DFT results

We ran r2SCAN+rVV10 on an As atom (bonded to 3 H, and to Mo of the surface) of intact adsorbed AsH3 on O-covered Mo(110) (0.50 ML, threefold sites, 2×1) (surface coverage 0.89 nm⁻²) (remark: at best metastable, as a reacted form is lower) and found that its smallest bond length d(As–H) is 1.50 Å, its d_max(As–H) is 1.51 Å, its As–Mo bond length to the surface is 2.64 Å and its vertical distance above the highest heavy atom of the adsorbate-free surface is 1.5 Å.
We ran rev-vdW-DF2//r2SCAN+rVV10 on HCl/SnO₂(110) (rutile, 2.3 molecules nm⁻² adsorbed on the clean surface) (1.29 nm² supercell) (remark: sensitive to the slab's thickness) and found that its E_vac(modified) − E_vac(unmodified), each relative to the potential deep in the slab is 0.03 eV.
When Cl on Al's site in Ni5Al3 (Cmmm) (the 4j Al site, with the a axis shorter than b) is calculated with RPBE (remark: not checked against measurements), the formation energy above that of the most favorable Cl site, at the Ni-rich extreme where the formation energy of a native defect falls to zero is 0.01 eV, the formation energy above that of the most favorable Cl site, at the Al-rich extreme where the formation energy of a native defect falls to zero is 0.35 eV and the E_f − E_f,min for Cl sites at mid-range chemical potentials is 0.01 eV.
When beryllium incorporated on the indium sublattice in InP (indium(III) phosphide) (1E20 defects/cc, defect charge -1, free-carrier scattering off) is calculated with r2SCAN + T-matrix and Boltzmann transport (remark: this method missed its lab check on dopants that give free carriers; the defect's scattering is probably a little low), the lattice thermal conductivity κ_L at 300 K including only the force-constant perturbation of the defect is 42.4 W m-1 K-1.
We ran rev-vdW-DF2 on decomposition of adsorbed CH₂C(CH)O to adsorbed CHCO and adsorbed CH₂ on the Cu(111) surface (remark: this method missed its lab check) and found that its activation energy (E_a) relative to the adsorbed reactant state is 0.97 eV.
We ran transition-state theory with Eckart tunneling on PW6B95-D3(BJ)//ωB97X-D3(BJ) on the ligand-exchange pathway from TiBr₄ + SiCl₄ to TiBr₃Cl + SiBrCl₃ in the gas phase (remark: not checked against measurements) and found that its log10 rate constant (cm3 molecule-1 s-1, 100 °C, high-P limit) is -31.0, its log10 rate constant (cm3 molecule-1 s-1, 200 °C, high-P limit) is -27.5, its log10 rate constant (cm3 molecule-1 s-1, 300 °C, high-P limit) is -25.2 and its log10 rate constant (cm3 molecule-1 s-1, 400 °C, high-P limit) is -23.6.
When a Si dangling bond backed by three Si atoms near the interface of SiO₂ on Si₀.₇₅Ge₀.₂₅(001) under strain to Si (0.8 Å into the Si0.75Ge0.25 from interface 2, total charge -1, reaction: Si-H + H in a bond of the channel → bare Si + H2) is calculated with HISS (remark: one path at one site in one model; the bonds that change differ from those named; the same calculation in HSE06 missed its lab check), the energy of the transition state relative to the neutral dangling bond alone, H2 in the gas and an electron at the conduction edge of Si0.75Ge0.25 is 1.14 eV.
We ran ωB97M-V//ωB97X-D3(BJ) on the gas-phase dissociative electron attachment e⁻ + AsCl2(SH) → AsCl2⁻ + SH (remark: not checked against measurements; a ground state's spin is unsure) and found that its 0 K thermochemical limit for the reaction is 0.70 eV.
When the reaction Cl* + H* → HCl(g) (recombinative desorption) with one atom from each of two neighbouring top atoms that aren't dimerised (SiH-Cl and SiH-H) on otherwise H-covered Si(001)-2×1 under −1.5% in-plane strain (2.29 nm² supercell) is calculated with r2SCAN+rVV10, the ΔE_ZPE of activation is -0.09 eV and the zero-point vibrational contribution to the energy of reaction to the separated products is -0.07 eV.
We ran r2SCAN on HSE06 geometries on Cu on Ti's site in tetragonal SrTiO3 (I4/mcm) (charge -1, spin 1, about C1 symmetry, nucleus: Ti with 6 O at 1.91 to 2.01 Å, 3.9 Å from the atom with the most spin, mean of 3 alike) (remark: not checked against measurements; some of the distortion may be the host's own) and found that its ⁴⁷Ti QCC is -4.71 MHz.
We ran ωB97M-V//ωB97X-D3(BJ) on gaseous MoFCl2⁺ (triplet, cation of: dichlorofluoromolybdenum) (remark: the singlet is spin-contaminated, so the true gap is probably about twice this) and found that its singlet energy relative to the triplet (without ZPE) is 0.24 eV.
We ran RPBE ΔSCF on r2SCAN+rVV10 geometries on bare TiN(100) (remark: its lab check passed, but had no case like this) and found that its bulk N 1s binding energy (interior line, referenced to the Fermi level, calibrated to one measured line) is 397.22 eV.